DFT results

- ThPdSi in P63mc: PBEsol volumetric mass density 9.85 g/cm^3, decomposition energy ΔE_d (compound minus competing phases) -20 meV/atom, total DOS at the Fermi energy 0.43 per eV per atom
- AuNaTe in Cmcm, ISPIN = 1: r2SCAN+rVV10 volumetric mass density 6.84 g/cm^3, cohesive energy (E_coh) 3.03 eV atom⁻¹
- Cr3C2 in Cmcm, ISPIN = 1: r2SCAN volumetric mass density 6.78 g/cm^3, cohesive energy (E_coh) 5.08 eV atom⁻¹, total DOS at the Fermi energy 0.637 per eV per atom; vs expt.: Cr3C2 (orthorhombic, Pnma): density 6.7 g/cm³ (X-ray density), cohesive energy 5.67 eV per atom (atomization energy from thermochemical data at 298 K)
- BiPb15Se16 in Im-3m: r2SCAN+rVV10 volumetric mass density 8.23 g/cm^3, decomposition energy ΔE_d (compound minus competing phases) 19 meV/atom, cohesive energy (E_coh) 3.52 eV atom⁻¹, total DOS at the Fermi energy 0.17 per eV per atom
- PtSnSe in P213: r2SCAN+rVV10 volumetric mass density 10.47 g/cm^3, decomposition energy ΔE_d (compound minus competing phases) 8 meV/atom, cohesive energy (E_coh) 4.74 eV atom⁻¹
- beta-SnB4O7: PBEsol volumetric mass density 4.46 g/cm^3, decomposition energy ΔE_d (compound minus competing phases) -23 meV/atom; vs expt.: density 4.44 g/cm³ (β, calculated from X-ray cell)
- TiSCl in Pmmn: r2SCAN+rVV10 volumetric mass density 3.22 g/cm^3, decomposition energy ΔE_d (compound minus competing phases) 31 meV/atom, cohesive energy (E_coh) 4.89 eV atom⁻¹, total DOS at the Fermi energy 0.34 per eV per atom
- MgZn2-type Os2Tb: r2SCAN volumetric mass density 16.68 g/cm^3, decomposition energy ΔE_d (compound minus competing phases) -202 meV/atom, total DOS at the Fermi energy 0.99 per eV per atom
- RuBa4O6 in R-3c: r2SCAN volumetric mass density 6.47 g/cm^3, decomposition energy ΔE_d (compound minus competing phases) 2 meV/atom, cohesive energy (E_coh) 5.33 eV atom⁻¹
- CaSr4O5 in R-3m: r2SCAN+rVV10 volumetric mass density 4.80 g/cm^3, decomposition energy ΔE_d (compound minus competing phases) 18 meV/atom, cohesive energy (E_coh) 5.50 eV atom⁻¹
- Nb3Se2 in P-3m1: r2SCAN+D4 volumetric mass density 7.04 g/cm^3, decomposition energy ΔE_d (compound minus competing phases) 296 meV/atom, total DOS at the Fermi energy 0.63 per eV per atom
- AuCs4Cl in P2/m: r2SCAN+rVV10 volumetric mass density 3.29 g/cm^3, decomposition energy ΔE_d (compound minus competing phases) 60 meV/atom, cohesive energy (E_coh) 2.21 eV atom⁻¹, total DOS at the Fermi energy 0.60 per eV per atom
- Ga3Co6Mn6Ge in R-3m: r2SCAN volumetric mass density 8.25 g/cm^3, decomposition energy ΔE_d (compound minus competing phases) 44 meV/atom, cohesive energy (E_coh) 3.98 eV atom⁻¹, total DOS at the Fermi energy 0.51 per eV per atom
- Mg5Y2Ca in Cmmm: r2SCAN volumetric mass density 2.59 g/cm^3, decomposition energy ΔE_d (compound minus competing phases) 53 meV/atom, cohesive energy (E_coh) 2.43 eV atom⁻¹, total DOS at the Fermi energy 0.75 per eV per atom
- InP: r2SCAN+rVV10 volumetric mass density 4.75 g/cm^3, cohesive energy (E_coh) 3.45 eV atom⁻¹; vs expt.: density 4787 kg/m³ (cubic -43m), cohesive energy 630 kJ/mol (heats of formation)
- GdNi7O12 in Im-3: r2SCAN volumetric mass density 6.87 g/cm^3, cohesive energy (E_coh) 4.92 eV atom⁻¹, total DOS at the Fermi energy 0.15 per eV per atom
- spinel Al2HgSe4: r2SCAN volumetric mass density 5.87 g/cm^3, decomposition energy ΔE_d (compound minus competing phases) 55 meV/atom, cohesive energy (E_coh) 3.31 eV atom⁻¹; vs expt.: density 6.06 g/cm³ (spinel, metastable high-pressure phase, X-ray density)
- ZrSn2F8 in C2/m: r2SCAN+rVV10 volumetric mass density 4.34 g/cm^3, decomposition energy ΔE_d (compound minus competing phases) 50 meV/atom, cohesive energy (E_coh) 4.96 eV atom⁻¹
- SrKP in Pnma: r2SCAN volumetric mass density 2.74 g/cm^3, decomposition energy ΔE_d (compound minus competing phases) -58 meV/atom, cohesive energy (E_coh) 2.94 eV atom⁻¹
- TcY8Si7O28 in P1: PBE0 volumetric mass density 4.19 g/cm^3, decomposition energy ΔE_d (compound minus competing phases) 59 meV/atom
- In2MgCu2S5 in I-42d: r2SCAN+rVV10 volumetric mass density 4.23 g/cm^3, decomposition energy ΔE_d (compound minus competing phases) 19 meV/atom, cohesive energy (E_coh) 3.90 eV atom⁻¹
- TeSO4 in Cc: r2SCAN volumetric mass density 4.10 g/cm^3, decomposition energy ΔE_d (compound minus competing phases) 90 meV/atom, cohesive energy (E_coh) 3.82 eV atom⁻¹
- inverse spinel TiMg2O4 in Imma: r2SCAN volumetric mass density 3.56 g/cm^3, decomposition energy ΔE_d (compound minus competing phases) 26 meV/atom, cohesive energy (E_coh) 5.92 eV atom⁻¹; vs expt.: TiMg2O4 (Fd-3m): density 3.52 g/cm³ (single crystal, synthetic octahedral crystals, specific gravity)
- Al2ZnSe2S2 in C2: r2SCAN+rVV10 volumetric mass density 3.66 g/cm^3, decomposition energy ΔE_d (compound minus competing phases) 18 meV/atom, cohesive energy (E_coh) 4.04 eV atom⁻¹